First-principles data

r2SCAN+U run on Sr3CaCu4O8 (Pmmm, orthorhombic) finished: largest spin moment within a sphere = 0.56 μB
r2SCAN run on Y10RuZn3 (P63/mmc, hexagonal) finished: electrons per atom (filled shells, Y 4d) = 2.1, band centre from the Fermi level (filled shells, Y 4d) = -1.23 eV, electrons per atom (filled shells, Ru 4d) = 7.6, band centre from the Fermi level (filled shells, Ru 4d) = -2.29 eV, electrons per atom (filled shells, Zn 3d) = 9.9, band centre from the Fermi level (filled shells, Zn 3d) = -6.95 eV